DFT results

## Ti5MoRu4 (P4/mmm), (110) surface, 8.6 Å film
r²SCAN results
density of electronic states g(E) within roughly 0.2 eV on either side of the Fermi level: 0.824 states/eV per atom

## hexagonal Fe3Co7 (P-6m2), Ru substitutional on Fe (Ru_Fe) (site 1 of 2), with 11.1% ruthenium
r2SCAN-L results
density of electronic states g(E) within roughly 0.4 eV on either side of the Fermi level: 1.049 states/eV per atom
electron spin polarization in an energy window around EF: -61.26 %
net μ_spin per cell: 55.92 μB
largest single-site spin moment (m_max): 2.614 μB

## monoclinic FrPbSb (110) surface (C2/m), film thickness 8.6 Å
optB86b-vdW results
remark: doubtful: it includes the strain energy of another functional's geometry
surface energy: 0.37 J/m²

## tetragonal Ag4Zn5Al (110) surface (P4/mmm), film thickness 5.9 Å
GGA-PBEsol results
surface energy: 1.13 J/m²

## orthorhombic V13Pd3 (Amm2), neutral vanadium vacancy (Vac_V) (site 2 of 7), supercell size: 32 atoms, chemical potential limit: V-rich
optB88-vdW results
remark: doubtful: it includes the strain energy of another functional's geometry
defect formation energy: 1.93 eV

## rhombohedral MgVN2 (10-10) surface (R-3m), film thickness 6.7 Å
GGA-PBEsol results
vacuum work function: 4.24 eV

## rhombohedral Pt7Ag6 (R-3m), neutral Ag vacancy (V_Ag) (16-fold site), 52 atoms per supercell
GGA-PBEsol results
density of electronic states g(E) within roughly 0.4 eV on either side of the Fermi level: 0.519 states/eV per atom

## tetragonal ZnIn8 (I4/mmm)
PET-OMAD-S (machine-learned potential) results
remark: without LO-TO splitting
top zone-centre optical mode: 105 cm⁻¹

## hexagonal Ni6Ge2Si (10-10) surface (P-62m), film thickness 11.1 Å
HSE results
remark: doubtful: it includes the strain energy of another functional's geometry
surface energy: 1.93 J/m²

## magnesium metasilicate post-perovskite, Pt substitutional on Si (Pt_Si), substitution level 1/6
r²SCAN results
remark: doubtful: two programs disagree under PBEsol
substitution energy E_sub: 6.96 eV

## monoclinic Si5Ge3SnC (Cm)
PET-OMAD-S (machine-learned potential) results
G_VRH: 47.26 GPa
polycrystalline Young's modulus (Hill): 119.7 GPa
largest normal-mode wavenumber at the simulation cell's Brillouin-zone center: 702.2 cm⁻¹
enthalpy of mixing ΔH_mix from the Cm end members Si5Ge3Sn2 and Si5Ge3C2: 82.61 meV per atom
Hill-averaged Poisson ratio: 0.266
empirically estimated Vickers hardness: 7.136 GPa

## monoclinic Pb4Cd2TeSe5 (C2)
r2SCAN+SOC results
calculated VBM–CBM gap: 0.39 eV

## monoclinic IrRhP4 (Pc)
r²SCAN results
formation energy from the elements: -0.79 eV atom⁻¹

## monoclinic AuHgS (001) surface (C2/m), film thickness 6.5 Å
r²SCAN results
remark: doubtful
vacuum work function: 4.83 eV

## BaRhAl6 (P4/mmm), neutral Rh-on-Al antisite (next to 5 Al), 32-atom cell
optPBE-vdW results
density of electronic states g(E) within roughly 0.4 eV on either side of the Fermi level: 0.459 states/eV per atom

## Zr3Sn (Pm-3m), (111) surface, 12.7 Å film
GGA-PBEsol results
surface energy: 1.52 J/m²